First-principles data

* the reaction HCOOH* → HCOO* + H* on Mo(110) precovered with 8.9 Cl per nm², 1.12 nm² cell: rev-vdW-DF2 (remark: not checked against measurements; the layer rearranges into a higher form than its reference, and a lower one may exist) reaction energy at infinite separation of the adsorbed species -0.26 eV
* amorphous Al2O3 with 7.2 OH per nm², reaction [CH3O3S]* + MoO2Cl2 → Cl* + [CH3O3S]MoO2Cl at a full inhibitor layer of methanesulfonic acid (bound by MeSO3H + OH* → CH3SO3* + H2O; 3.6 per nm²), 1.11 nm² cell: HSE06-D3(BJ)//r²SCAN+rVV10 (remark: not checked against measurements; one patch of a glass that a learned potential made; the slab has a lower form) reaction energy from the separated reactants to the separated products 1.08 eV
* SiHN(CH3)2* → N(CH3)2* + SiH* on hex. MoSi2(10-11) (Si-term.): r²SCAN+rVV10//rev-vdW-DF2 (remark: not checked against measurements) reaction energy at infinite separation of the adsorbed species -0.11 eV
* AlN (aluminum nitride), Ge replacing N, total magnetic moment 3 μB for q = +2 and 2 μB for q = +1: r2SCAN (remark: such barriers missed their lab check, and real ones can be far lower) ΔEb for hole capture, q = +1 (classical, from potential energy curves along the configuration coordinate) 0.12 eV, activation barrier for capture of a hole at charge +1, Marcus model 0.09 eV
* substitutional nitrogen impurity (N_O) in low-density (4.75 g cm⁻³) amorphous InGaZnO4, oxygen position formerly bound to one zinc (2.06 Å) and two indium atoms (2.07, 2.09 Å): HSE06 (remark: a learned potential made the glass; not checked against measurements, and a related check on crystals missed; the RPA puts such levels lower in energy; one site in one model) charge-state transition level (1+/1-) under the CBM 0.86 eV
* the reaction RuH2(PF3)* → RuH2* + PF3* on Ru/Si-terminated CsCl-type RuSi(110): rev-vdW-DF2 (remark: this method missed its lab check; no saddle was found on the path) energy barrier of the proposed pathway from the adsorbed reactant 0.61 eV
* α-AlF3(01-12) with one extra AlF3 formula unit, ligand transfer F* + HCOOH → HCOO* + HF, which hands HCOO to the added Al atom (originally bonded to 5 F), simulation cell with a 1.92 nm² cross-section parallel to the surface: transition-state theory on RPBE//r²SCAN+rVV10 (remark: r2SCAN+rVV10 missed its lab check on barriers; a higher saddle may lie on the way; a lower path may exist; the barrier may be largely the molecule's release from another site; the products lie above the transition state) log10 of the surface reaction rate constant in s⁻¹ at 150 °C, from the adsorbed state -5.2, log10 of the surface reaction rate constant in s⁻¹ at 250 °C, from the adsorbed state -1.6, log10 of the surface reaction rate constant in s⁻¹ at 350 °C, from the adsorbed state 0.9
* amorphous In-Ga-Zn oxide (In:Ga:Zn = 3:1:1), O atom (bonded to 3 In and 1 Ga; 2.87 Å from the defect) at an O vacancy (charge +2; the missing O was bonded to 4 In; nearest metals In at 2.4 Å, Ga at 2.4 Å, In at 2.6 Å, In at 2.7 Å and In at 2.7 Å): r2SCAN (remark: not checked against measurements; a learned potential made the glass; the structure isn't a minimum in HSE06; without the cell's charged background, about 0.2 eV higher per unit of positive charge; with the core hole its sign may differ) ΔEB(O 1s, initial state) with respect to the pristine-film O average 0.26 eV, initial-state ΔBE(O 1s) vs. the same atom without the defect 0.23 eV
* TiC (titanium carbide) [Fm-3m], Ni replacing Ti: PBEsol on r²SCAN geometries (remark: not checked against measurements) E_sol(Ni), μ_Ni = E_bulk(Ni), μ_Ti = E_bulk(Ti) 4.80 eV
* Cu adatom on a pseudomorphic monolayer of Rh on Cu(111): r²SCAN+rVV10 (remark: not checked against measurements; the slab's magnetism may be an artefact; the added element's arrangement is assumed) activation energy for adatom hopping along the easiest direction 0.062 eV
* rhombohedral lithium niobate [R3c], Cr replacing Nb: DD-RSH-CAM (remark: a charge may not be stable; this method missed its lab check on levels) emission FWHM at 300 K for electron capture in charge state -1 0.94 eV
* indium zinc oxide (amorphous, 1 In per 1 Zn), Zn atom (bonded to 4 O at 1.91 to 1.99 Å), non-defective cell, melt-quench realization 4: r²SCAN with semicore states (remark: such values missed their lab check; a learned potential made the glass; the sign means little, as η is near 1) QCC C_Q for Zn-67 10.4 MHz
* P-doped (11-24)[1-100] symmetric tilt grain boundary in hcp Ru, solute in interstitial positions, 3.1 per nm² of boundary area: LAK + Landauer transport (remark: the same calculation in r2SCAN missed its lab check on pure metals' clean boundaries; may not be converged) ΔRA relative to the clean boundary -0.098 fΩ m², Sharvin-corrected specific resistance 0.651 fΩ m², 1 − T̄ (T̄ = mean electron transmission probability) 53.5 %, G/A (Landauer) 0.8215 ×10¹⁵ S/m²
* amorphous SiO2 with 4.1 OH per nm², carrying the product of O-H* + RuCp2 → O-Ru(C5H5)* + CpH, reaction Ru(C5H5)* + H2 → RuH* + CpH, 1.45 nm² slab cell, gas phase at 10 Pa: transition-state theory on r²SCAN+rVV10 (remark: not checked against measurements; one patch of a glass that a learned potential made; the precursor's own reaction is doubtful; the slab has a lower form) −kB d ln k_des/d(1/T) of the gaseous product at 250 °C 3.86 eV, base-10 logarithm of the Arrhenius A factor for release of the gaseous product from the surface, in s⁻¹, at 250 °C 18.7, log10[k_des(product) (s⁻¹)] at 250 °C -18.5
* [WO3(C6H4O2)(H2O)]²⁻(aq), distorted octahedral, singlet, ligand bound by 2 phenolic O; ligand, in any protonation state: catecholate: B3LYP-D4/C-PCM with no outer waters internuclear distance between the most positively charged H and the O bonded to it 0.971 Å, zero-point energy 313.1 kJ/mol, W coordination number 6
* aqueous cleavage of the Si-O bond of SiF-O at a corner of the cage Si4O6, whose other corners bear H (a cluster model of SiO2) by HF, with 3 extra explicit water molecules and 1 M etchant, via an associative route: LC-ωPBE-D3(BJ)/SMD//B3LYP-D4 (remark: this method missed its lab check) Gibbs free energy barrier at 25 °C (largest rise from the reactants or any preceding minimum) 38.8 kJ/mol, log10(k_Eyring/s⁻¹) per bond at 25 °C with 1 mol/L etchant 6.0